trigonal In$_3$Ga$_4$BSb$_8$ (P3m1) / PBEsol / volume: 29.4 Å³ per atom
MnMo7 (P4/mmm) / SevenNet-l3i5 (machine-learned potential) / volume: 15.5 Å³ per atom